Computed values

Formula	Space group	Theory	Remark	Energy of mixing from BaPb4Te5 and BaPb4S5 in the Immm structure [meV/atom]
BaPb4TeS4	Imm2	hybrid DFT (HSE06)	doubtful: the cell and its end members may not have kept one structure	14.17